Q: What does N12 give for a neutral Co antisite on the B site (Co_B) in Co3CeB2 in P6/mmm (36-atom cell, from the pure elements) (remark: doubtful: it includes the strain energy of another functional's geometry)?
A: The energy of formation is 2.36 eV.

Task: estimate the PBEsol result for a neutral Pd vacancy (site 3 of 4) in NbCr2Pd9 in P4/mmm (48-atom cell).
Answer: density of states within about 0.4 eV of the Fermi energy 0.828 states/eV per atom, spin polarization near EF 57.81 %, net spin magnetisation per cell 23.99 μ_B and largest local magnetic moment (spin contribution) 3.045 μ_B

Task: estimate the N12 result for Sn4Au5Cu(110) in I4 (11.8 Å film) (remark: doubtful: it includes the strain energy of another functional's geometry).
Answer: E_surf 0.46 J/m2

Q: What does PBEsol give for Ba on the Sr site (Ba_Sr) in Ga2Ca2Sr in I4/mmm (1 in 5)?
A: The substitution energy is -0.02 eV.

Q: What does PBEsol give for ScYRb2S4(11-20) in P-3m1 (5.9 Å film)?
A: The calculated band gap is 1.50 eV.

Q: What does MS-B86bl give for RuGdO4 in P2_1/c (remark: not the ground state; doubtful: it includes the strain energy of another functional's geometry)?
A: The formation energy is -1.84 eV atom⁻¹.

Task: estimate the PET-OMat-S (machine-learned potential) result for Mo5WSi2 in P-4m2.
Answer: polycrystalline shear wave velocity 3.665 km/s and θD from elastic constants 494.3 K

Task: estimate the r2SCAN result for Ni2CoMo3Si3(010) in Imm2 (8.1 Å film).
Answer: E_surf 1.88 J/m2

Q: What does r2SCAN+rVV10 give for a neutral Zr monovacancy (V_Zr) (3-fold site) in GaZr4N3 in P6_3/mmc (48-atom cell)?
A: The density of states within about 0.4 eV of the Fermi energy is 0.300 states/eV per atom.

Task: estimate the HSE06 result for a neutral Na monovacancy (V_Na) in AlNaRb2H6 in Fm-3m (40-atom cell, from the pure elements) (remark: doubtful: it includes the strain energy of another functional's geometry).
Answer: energy of formation 3.05 eV

Task: estimate the r2SCAN result for a neutral Al antisite on the Ag site (Al_Ag) in Al7AgCa2 in P4mm (40-atom cell).
Answer: mean outward relaxation of the nearest neighbours around the defect 0.043 Å and maximum change in position of a host atom 0.047 Å

Q: What does mBEEF give for VAgF6 in C2/m?
A: The calculated largest Eg near the Fermi energy is 1.095 eV and the calculated occupied-unoccupied gap is 1.095 eV.